Computed values

triclinic barium cobalt fluoride (Ba2CoF6) (space group P-1) by r²SCAN+U => mean on site force constant (Ba) 108 N/m, mean on site force constant (Co) 223 N/m, mean on site force constant (F) 78 N/m
monoclinic TiGeTe6 (space group C2/m) by r²SCAN+rVV10 => mean on site force constant (Ti) 161 N/m, mean on site force constant (Ge) 112 N/m, mean on site force constant (Te) 87 N/m
monoclinic silver manganese chromium sulfide (Ag2MnCr2S6) (space group C2/m) by r2SCAN meta-GGA => mean on site force constant (Ag) 78 N/m, mean on site force constant (Mn) 212 N/m, mean on site force constant (Cr) 200 N/m, mean on site force constant (S) 152 N/m
half-Heusler SnPdTi by r2SCAN meta-GGA => mean on site force constant (Ti) 132 N/m, mean on site force constant (Pd) 169 N/m, mean on site force constant (Sn) 163 N/m
C4H7ClN2Na2O4S (space group Imma) by r²SCAN+rVV10 => mean on site force constant (Na) 55 N/m, mean on site force constant (C) 794 N/m, mean on site force constant (O) 475 N/m, mean on site force constant (N) 808 N/m, mean on site force constant (H) 255 N/m, mean on site force constant (S) 216 N/m
monoclinic yttrium cobalt titanium oxide (Y2CoTiO6) (space group P21/c) by r²SCAN+U => mean on site force constant (Y) 215 N/m, mean on site force constant (Co) 181 N/m, mean on site force constant (Ti) 350 N/m, mean on site force constant (O) 183 N/m
chalcopyrite BeGeAs2 by r2SCAN meta-GGA => mean on site force constant (Be) 131 N/m, mean on site force constant (Ge) 202 N/m, mean on site force constant (As) 185 N/m
tetragonal silver indium aluminum telluride (AgIn4AlTe8) (space group P-42m) by r²SCAN+rVV10 => mean on site force constant (Ag) 51 N/m, mean on site force constant (In) 112 N/m, mean on site force constant (Al) 127 N/m, mean on site force constant (Te) 100 N/m